DFT results

| Compound | Method | Valence offset (film less substrate) [eV] | Conduction offset (film less substrate) [eV] |
|---|---|---|---|
| P213 FeSi(110) on Fd-3m La2Hf2O7(110) | r²SCAN+rVV10 with HSE06 band edges | 2.92 | -1.53 |